CaCl2, (111) film, about 8 Å thick, with F for the outermost Cl / r²SCAN / electron affinity 1.09 eV
Cs4Sn3PbI12 [Pm] / PBE / Pb–neighbour distance averaged over the 6 closest atoms 3.284 Å / Sn–neighbour distance averaged over the 6 closest atoms 3.245 Å
ZnSnAsSb [R3m], (11-20) surface, 4.3 Å film / PW91 / theoretical direct band gap 1.011 eV
MnFePBr [Pmm2], two-dimensional (2D) nanosheet, 4 monolayers / r²SCAN+rVV10 (remark: doubtful) / E_vac − E_F 5.50 eV
(110)-oriented rocksalt BaS surface, 9.1 Å thick film / PBE+D3(BJ) / ionisation energy 3.92 eV; vs measured: BaS (cubic, Fm-3m): ionisation energy = 4.9 eV (298 K, photoelectric threshold)
Si2C [Imm2], V_Si^0 center (next to 2 C), periodic cell with 30 atoms / AM05 / DOS within ~0.4 eV of E_F 0.043 states/eV per atom
(010)-oriented Co4HfZrSi4 surface [C2/m], 7.4 Å thick film / RPBE / DOS within ~0.2 eV of E_F 1.007 states/eV per atom
BNbO4 [I4_1/amd] / r²SCAN / harmonic mean of the directional hole effective masses 1.919 m₀